DFT results

Au2InSeS2 in Cc; DFT-PBEsol; formation enthalpy -0.19 eV atom⁻¹